DFT results

Calculations on MnNi$_4$Ga$_2$Al (R$\bar{3}$m) with r2SCAN yield a shear modulus μ of 60 GPa and a Young modulus of 161 GPa.
Calculations on BaAgCuSiTe$_4$ (Cc) with r2SCAN yield a shear modulus μ of 17 GPa and a Young modulus of 45 GPa.
Calculations on RhTe$_3$ (Im$\bar{3}$) with r2SCAN yield a shear modulus μ of 17 GPa and a Young modulus of 48 GPa.
With r2SCAN, we obtain for Sc$_2$MgIr$_2$Sb$_2$ (R$\bar{3}$m) a shear modulus μ of 31 GPa and a Young modulus of 84 GPa.
With r²SCAN+U, we obtain for Rb3NbO4 (Pnma) (no spin) a shear modulus μ of 8.4 GPa and a Young modulus of 22.8 GPa.
With r2SCAN, we obtain for La$_3$Ag$_3$Bi$_4$ (I$\bar{4}$3d) a shear modulus μ of 33 GPa and a Young modulus of 84 GPa.
Calculations on ordered Ga$_{0.2}$Al$_{0.8}$P (Imm2) with r²SCAN+rVV10 yield a shear modulus μ of 52 GPa and a Young modulus of 132 GPa.
Calculations on Ba$_2$OI$_2$ (Ibam) with r²SCAN+rVV10 yield a shear modulus μ of 11 GPa and a Young modulus of 28 GPa.
Calculations on Cu$_5$Al$_9$TiS$_{20}$ (R$\bar{3}$m) with r2SCAN yield a shear modulus μ of 37 GPa and a Young modulus of 98 GPa.
With r²SCAN+rVV10, we obtain for Cd$_6$InSb$_4$I$_3$ (I$\bar{4}$m2) a shear modulus μ of 11 GPa and a Young modulus of 30 GPa.
Calculations on K$_3$Ni$_2$SbO$_6$ (P6$_3$22) with r²SCAN+U yield a shear modulus μ of 61 GPa and a Young modulus of 155 GPa.
With r2SCAN, we obtain for YPb$_3$ (Pm$\bar{3}$m) a shear modulus μ of 8 GPa and a Young modulus of 23 GPa.
Calculations on Na$_4$Li$_7$MgSn$_4$ (P$\bar{4}$3m) with r2SCAN yield a shear modulus μ of 19 GPa and a Young modulus of 46 GPa.
With r2SCAN, we obtain for HfTaSi (Fmmm) a shear modulus μ of 127 GPa and a Young modulus of 309 GPa.
With r2SCAN, we obtain for K4Ga4Sn12Ge7 (P-43n) a shear modulus μ of 27 GPa and a Young modulus of 68 GPa.
Calculations on LiGaO2 (P41212) with r2SCAN yield a shear modulus μ of 43 GPa and a Young modulus of 111 GPa.
Calculations on ZrNiGe (P-62m) with r2SCAN yield a shear modulus μ of 70 GPa and a Young modulus of 183 GPa.
With r²SCAN+rVV10, we obtain for As$_2$Se$_2$S (C2/m) a shear modulus μ of 20 GPa and a Young modulus of 47 GPa.
With r2SCAN, we obtain for Co$_2$AlSi (Fm$\bar{3}$m) a shear modulus μ of 123 GPa and a Young modulus of 310 GPa.
With r²SCAN+D4, we obtain for Li$_2$YAg$_2$Te$_4$ (P$\bar{3}$m1) a shear modulus μ of 14 GPa and a Young modulus of 36 GPa.
Calculations on ZnAl$_5$Si (R3m) with r2SCAN yield a shear modulus μ of 35 GPa and a Young modulus of 92 GPa.
With r2SCAN, we obtain for NiRhO3 (R-3) a shear modulus μ of 84 GPa and a Young modulus of 224 GPa.
Calculations on SnNbS$_2$ (P6$_3$/mmc) with r²SCAN+rVV10 yield a shear modulus μ of 33 GPa and a Young modulus of 86 GPa.
Calculations on half-Heusler LiMgP (F-43m) with r2SCAN yield a shear modulus μ of 47 GPa and a Young modulus of 110 GPa.
Calculations on GdBiCr2O6 (Pmn21) with r2SCAN yield a shear modulus μ of 93 GPa and a Young modulus of 242 GPa.
Calculations on Bi3Rh3O11 (Pn-3) with r2SCAN yield a shear modulus μ of 66 GPa and a Young modulus of 174 GPa.
Calculations on CsSnBi (Pnma) with r2SCAN yield a shear modulus μ of 4 GPa and a Young modulus of 11 GPa.
Calculations on Ti2InC (R-3m) with r2SCAN yield a shear modulus μ of 97 GPa and a Young modulus of 234 GPa.
With r²SCAN+rVV10, we obtain for Ba$_6$SrBi$_3$F$_8$ (P4/mmm) a shear modulus μ of 21 GPa and a Young modulus of 54 GPa.
Calculations on Re$_2$IrB$_6$ (P$\bar{6}$2m) with r2SCAN yield a shear modulus μ of 238 GPa and a Young modulus of 579 GPa.
With r2SCAN, we obtain for chalcopyrite CuAlSe$_2$ a shear modulus μ of 32 GPa and a Young modulus of 83 GPa.
Calculations on PtI$_2$ (I4/mmm) with r2SCAN yield a shear modulus μ of 8 GPa and a Young modulus of 19 GPa.